compound  symmetry  case  method  remark  result
Hg2OBr2  P-1  -  HSE06  -  calculated direct gap E_g^dir 3.39 eV; calculated E_g^SOC 3.25 eV; calculated density 6.09 g/cm3; formation energy ΔE_cp relative to the most competing phases 15 meV atom⁻¹
HfP2  Pnma  -  r²SCAN  -  formation energy from the elements -1.02 eV/atom
Sc3SiTe2  C2/m  -  r²SCAN  -  formation energy from the elements -1.20 eV/atom
Nb3NiSi3  C2/m  -  r²SCAN  -  elongation of the crystal's equilibrium form 1.05; flatness of the crystal's equilibrium form 1.04; surface area fraction of the dominant form on the equilibrium crystal shape 16 %; ⟨γ⟩_Wulff 2.065 J/m2; E_form (5 nm NP) -0.453 eV/atom; sphericity (Wulff construction) 0.94
NaCaBi2 intermetallic  P4/mmm  -  r²SCAN  -  mean energy for a set of vacant lattice sites 0.72 eV
rock-salt tin antimonide  -  -  r2SCAN+rVV10  -  magnetic moment 0.00 μ_B/atom
Ni3Sn4 intermetallic  C2/m  (11-1) surface, spin-paired calculation  r²SCAN  -  work function φ 4.42 eV
orthorhombic indium(II) sulfide  Pnnm  -  r2SCAN+rVV10  -  hydrogenic donor binding energy 20.5 meV; hydrogenic donor radius 22.5 Å; total (electronic + ionic) dielectric constant ε_0 for screening of a point charge 15.4
MgMnN2  R-3m  neutral N vacancy, N-rich  r2SCAN+rVV10  -  formation energy 2.01 eV
hafnium manganese germanide (HfMn6Ge6)  P6/mmm  -  r²SCAN  -  formation energy from the elements -0.26 eV/atom
magnesium zinc sulfide (MgZn4S5)  P3m1  -  r²SCAN  -  formation energy from the elements -1.10 eV/atom
NbSeS  Pnma  -  r2SCAN+D4  the magnetic order is undecided  magnetic moment 0.28 μ_B/atom